{"compound": "diamond cubic Si", "space_group": "Fd-3m", "system": "Pt on Si's site next to S on Si's site, charge +1, spin 1/2, about C1 symmetry, nucleus: S with 3 Si at 2.33 Å and 1 Pt at 2.45 Å, part of the defect, 2.45 Å from the atom with the most spin", "method": "DFT-HSE06", "³³S nuclear quadrupole coupling constant [MHz]": 15.7, "η": 0.01, "local spin population from Voronoi analysis [electrons]": 0.022, "s-orbital spin population in the atom's PAW sphere [electrons]": -0.001, "l = 1 component of the spin population in the atom's PAW sphere [electrons]": -0.005, "d contribution to the site's PAW-sphere spin magnetisation [electrons]": 0.005}
{"compound": "Pca2₁ ZrO₂ with 3.12% Zn on cation sites, compensated by vacancies on 1.56% of O sites", "system": "(111) film at 0% biaxial strain, one quasi-random Zr31ZnO63 cell, uniform polarization reversal through the tetragonal structure", "method": "r2SCAN+rVV10", "volume per cation at the transition state [Å3]": 33.89, "computed bandgap energy (at the transition state) [eV]": 4.2}
{"compound": "fluorinated bixbyite Y2O3(111), with 3.1 bridging F per nm²", "system": "surface O atom (bonded to H and 3 Y; 0.7 Å below the adsorbate-free surface's top heavy atom) beside reacted hexafluoroacetylacetone (enol) (split into C5HF6O2 (on Y) and H (on O)), coverage 0.52 per nm²", "method": "r2SCAN ΔSCF on r2SCAN+rVV10 geometries", "remark": "its lab check passed, but had no case like this; other products may be lower", "O 1s binding energy (referenced to the vacuum level of the adsorbate-free surface, calibrated to one measured line) [eV]": 536.51, "O 1s binding energy shift relative to the substrate peak [eV]": 2.54, "ΔBE_initial(O 1s) vs. substrate peak [eV]": 1.35, "O 1s final-state shift vs. the substrate line [eV]": 1.19}
{"compound": "amorphous Ga-Zn oxide (Ga:Zn = 1:2)", "system": "O atom (bonded to 4 Zn; 2.93 Å from the defect) at interstitial H (charge -1; as H on metal; nearest metals Zn at 1.7 Å, Zn at 1.8 Å, Zn at 2.7 Å, Zn at 3.0 Å and Zn at 3.3 Å)", "method": "LAK on r2SCAN geometries", "remark": "such values missed their lab check; a learned potential made the glass; usually not the lowest form at this charge; includes a lasting rearrangement of the glass", "¹⁷O quadrupolar coupling constant C_Q [MHz]": 1.76}
{"compound": "Al2O3 on GaN(0001)", "system": "O atom (bonded to 1 H at 0.99 Å and 2 Al at 1.86 to 1.87 Å; bonded to the added H; 1.3 Å into the amorphous Al2O3 from the interface at the N face (000-1) of GaN) at interstitial H (charge +1; 2.1 Å into the amorphous Al2O3 from the interface at the N face (000-1) of GaN) in a stack", "method": "r2SCAN ΔSCF on HSE06 geometries", "remark": "atoms' shifts narrowly missed their lab check; one small model of the interface; the glass has partly ordered; includes a wider rearrangement of the stack", "XPS binding-energy shift of O 1s from the same atom's defect-free value [eV]": 2.05}
{"compound": "elementary step cyclo[C(CH₃)CH₂CH₂CH₂CH]* → cyclo[C(CH₃)CH₂CH₂CHCH]* + H* on the Hf/N-terminated HfN(100) surface", "method": "r2SCAN+rVV10//rev-vdW-DF2", "remark": "not checked against measurements", "ΔEr (each adsorbed species calculated separately) [eV]": -0.22}
{"compound": "addition MoOCl₄(g) + H₂S(g) → Mo(OH)(SH)Cl₄(g)", "method": "CCSD(T)//ωB97X-D3(BJ)", "remark": "not checked against measurements", "ΔrH(298 K) [kJ mol⁻¹]": 85.0}
{"compound": "near-interfacial V_O defect with one Cl atom added, a-Al₂O₃ on a-SiO₂", "system": "0.6 Å into the amorphous Al2O3 from interface 1", "method": "TASK", "remark": "one site in one model; includes a wider rearrangement of the stack; its depth differs with its charge; the same calculation in HSE06 missed its lab check", "Et − Ev (+1/-1), a-Al₂O₃ [eV]": 3.39}
{"compound": "amorphous In-Ga-Zn-O (In:Ga:Zn = 2:3:1)", "system": "In atom (bonded to 6 O; 3.87 Å from the defect) (the higher in coupling of 2 such) at an O vacancy with one H 5.5 Å away (charge +1; as H on metal; the missing O was bonded to 1 In and 2 Ga; the metals nearest to the vacant site are Ga at 1.8 Å, Ga at 2.1 Å, In at 2.3 Å, Ga at 2.8 Å and Ga at 3.3 Å)", "method": "HSE06 on r2SCAN geometries", "remark": "such values missed their lab check, which had only other elements; a learned potential made the glass", "¹¹⁵In NMR quadrupolar coupling parameter C_Q [MHz]": 245}
{"compound": "α-cristobalite SiO₂ (101) with silanol number αOH = 4.9 nm⁻² (single silanols)", "system": "O atom (in CH3AlClO3; bonded to O and C; accepting an H bond from O) of the adsorbed product of the step O-AlMeCl* + O3 → O-AlCl(CH2-OOOH)* (earlier: AlMe2Cl monomer binds at O-H and loses Me as CH4), coverage 0.61 per nm²", "method": "PBEsol ΔSCF on r2SCAN+rVV10 geometries", "remark": "its lab check passed, but had no case like this; the product may have lower forms", "O 1s binding energy (referenced to the vacuum level of the adsorbate-free surface, calibrated to one measured line) [eV]": 539.99, "O 1s binding energy shift relative to the substrate peak [eV]": 2.05}
{"compound": "interstitial H in the near-interface region of the Al₂O₃/As-terminated GaAs(001) system", "system": "7.3 Å into the GaAs from interface 2, the lower As-terminated (001) face of GaAs against Al2O3, bonded to 1 As + 1 Ga at charge +1, bonded to 1 Ga at charge -1", "method": "HISS", "remark": "one site in one model; a metastable level in HSE06; the same calculation in HSE06 missed its lab check", "thermodynamic charge-state transition energy (+1/0) from the valence band top of GaAs [eV]": 1.33}
{"compound": "AuAl₂", "space_group": "Fm3̄m", "system": "Al-site Ir (IrAl)", "method": "DFT-r2SCAN", "Ir Bader charge [e]": -0.87, "μ(Ir) [μB]": 0, "defect relaxation volume [Å3]": -0.7, "d_min(Ir-Au) [angstrom]": 2.71, "d_min(Ir-Al) [angstrom]": 2.89}
{"compound": "the gas-phase dissociation MnCp(CO)(NCMe) → MnCp(NCMe) + CO", "system": "NCMe: acetonitrile", "method": "PBE0-D3(BJ)//ωB97X-D3(BJ)", "remark": "not checked against measurements; a ground state's spin is unsure", "BDE(0 K) [eV]": 0.29}
{"compound": "Ta5N6", "space_group": "P63/mcm", "system": "Ga on N's site", "method": "DFT-r2SCAN", "remark": "not checked against measurements; the ideal crystal is unstable in this method", "dissolution energy of Ga with bulk Ga and N₂ as reference states [eV]": 4.55}
{"compound": "CHCCHCCF₂ on the Al/Cu-terminated (101) facet of the θ phase of CuAl₂", "method": "rev-vdW-DF2", "ΔZPE_ads [eV]": 0.02, "q_ads (Bader) [e]": -2.76, "adsorption-induced work function change at a coverage of one adsorbate per 1.41 nm² [eV]": 0.32, "highest unscaled harmonic adsorbate frequency ω_max [cm-1]": 2986}
{"compound": "a-InGaZnO₄ (cooling rate 270 K/ps)", "system": "In atom (neighbours O at 2.10, 2.12, 2.15, 2.17 and 2.25 Å; H at 2.30 Å; nearest metal Zn at 3.07 Å; 2.28 Å from the defect) at an O vacancy holding one H (charge 0; as H on metal; the missing O was bonded to 2 In, 1 Ga and 1 Zn; nearest metals Ga at 1.8 Å, Zn at 2.0 Å, In at 2.3 Å, In at 3.6 Å and In at 3.7 Å)", "method": "LAK on r2SCAN geometries", "remark": "a learned potential made the glass; this form is never the stable one in HSE06", "s-orbital spin population in the atom's PAW sphere [electrons]": 0.002, "p contribution to the atom's net spin in its projector augmented-wave (PAW) sphere [electrons]": 0.001, "net spin of d character in the atom's projector augmented-wave sphere [electrons]": 0.000}
{"compound": "rutile SnO₂", "system": "Sn-site Hg (HgSn), charge -1, spin 1/2, about C2h symmetry, nucleus: Hg with 6 O at 2.14 to 2.31 Å, part of the defect and with the most spin", "method": "r2SCAN on HSE06 geometries", "local spin population from Voronoi analysis [electrons]": 0.273}
{"compound": "M-phase (P21/c) Hf₀.₅Zr₀.₅O₂ (001) film with 6 layers of metal ions and vacuum on both sides", "system": "Hf and Zr in alternate planes, with 1 × (3 O replaced by 2 N) on each face per 27 Å² cell", "method": "HSE06 on r2SCAN+rVV10 geometries", "remark": "not checked against measurements", "magnitude of the vacuum-level offset between the two faces [eV]": 0.05}
{"compound": "a single Sb adatom on bare GaAs(110)", "method": "transition-state theory on r2SCAN+rVV10", "remark": "this method missed its lab check on barriers", "per-path rate constant for hopping in the lowest-barrier direction at 25 °C [s⁻¹]": 190000, "per-path rate constant for hopping in the lowest-barrier direction at 100 °C [s⁻¹]": 4.8e+06, "per-path rate constant for hopping in the lowest-barrier direction at 250 °C [s⁻¹]": 2e+08, "per-path rate constant for hopping in the lowest-barrier direction at 400 °C [s⁻¹]": 1.5e+09}
{"compound": "AlN", "system": "Al-site Hg (HgAl), charge +1, spin 1, about Cs symmetry, nucleus: Al with 4 N at 1.88 to 1.90 Å, 1.9 Å from the atom with the most spin", "method": "r2SCAN on HSE06 geometries", "remark": "the isotropic part lacks core polarization", "a_iso(²⁷Al) [MHz]": -8.56, "²⁷Al anisotropic hyperfine constant b (A∥ = a + 2b) [MHz]": 0.36}
{"compound": "unpassivated germanium (100) in the p(2×2) tilted-dimer structure", "system": "I atom (bonded to Ge of the surface) of reacted HI (split into I (on Ge) and H (on Ge)), coverage 0.78 per nm²", "method": "HSE06 ΔSCF on r2SCAN+rVV10 geometries", "remark": "not checked against measurements; other products may be lower", "ΔBE(I 3d5/2) vs. I bonded to H in HI(g) [eV]": -3.62}
{"compound": "the aqueous oxidation of the Si-Si bond of SiH3-SiH3 (a cluster model of silicon) by peracetic acid with HF", "system": "3 further explicit waters, etchant at 1 mol/L, its parts already together, one-step oxidation", "method": "LC-ωPBE-D3(BJ)/SMD//B3LYP-D4", "remark": "this method missed its lab check", "complexation free energy at 25 °C (reactant complex minus separated reactants) [kJ mol⁻¹]": 25.5}
{"compound": "second intermediate in the cleavage of the Si–Ge bond of the SiGe cluster model Si(OH)₃-Ge(GeH₃)₃ by HF₂⁻ in aqueous solution", "system": "3 further explicit waters, etchant at 1 mol/L, associative path; at this point: with the bond broken and a new group on the center", "method": "ωB97M-V/SMD//B3LYP-D4", "central Si atomic charge (IAO) [e]": 1.99, "net atomic charge of the leaving Ge from IAO population analysis [e]": -0.42, "new-bond Si–F Wiberg index": 0.61}
{"compound": "clean Ru(0001) surface", "system": "band of the Ru-O stretch of O bonded to C and Ru (2 modes per cell) at the reacting site after the step W(CO)6 → W(CO)5* + CO*, 1.0 nm² cell", "method": "DFT-PBEsol", "remark": "not checked against measurements; the product may have lower forms", "infrared intensity per cell for polarization perpendicular to the surface [km/mol]": 0.3}